Simulation summary

Compound, Case, Method, Remark, Result
low-density amorphous structure of InGaZnO4 at 5.24 grams per cubic centimetre, "O atom (bonded to 2 In, 1 Ga and 1 Zn; to 1 In, 1 Ga and 1 Zn without the defect; 2.62 Å from the defect) at interstitial H (charge -1; as H on metal; nearest metals Ga at 1.5 Å, Ga at 2.8 Å, Zn at 3.0 Å, Ga at 3.1 Å and Zn at 3.7 Å)", r²SCAN, "not checked against measurements; a learned potential made the glass; usually not the lowest form at this charge; without the cell's charged background, about 0.2 eV higher per unit of positive charge; with the core hole its sign may differ", initial-state O 1s binding-energy shift (relative to its element's mean in the defect-free film) 0.02 eV; initial-state O 1s binding-energy shift (relative to the same atom without the defect) 0.11 eV
tetragonal (P42/nmc) Hf0.5Zr0.5O2 with Al on 12.5% of the cation sites and Ta on 12.5% of the cation sites, "stress-free, one quasi-random Hf12Zr12Al4Ta4O64 cell", r²SCAN, "not checked against measurements; the tetragonal cell is distorted, and is tetragonal only on average", mean optical permittivity 4.71